C-type O₃Y₂, oxygen self-interstitial (Oᵢ), q = +2 | r2SCAN | Bader charge of Y (mean over 2 atoms 3.6 Å from the defect's centre) 2.20 e | Bader charge of Y (one atom 3.8 Å from the defect's centre) 2.19 e | Bader charge of O (one atom 3.8 Å from the defect's centre) -1.46 e